First-principles data

formula  case  method  remark  energy of the transition state above the separated reactants [eV]
α-cristobalite SiO2(101) with 4.9 single silanols per nm²  reaction O-Ta(NMe2)4* + H → O-Ta(NMe2)3* + HNMe2 (ligand's removal by a hydrogen atom; following O-H* + Ta(NMe2)5 → O-Ta(NMe2)4* + HNMe2; the grafted Ta is bonded to one O of the surface), 1.63 nm² cell  HSE06-D3(BJ)//r2SCAN+rVV10 with a ωB97M-V cluster correction  not checked against measurements  -0.30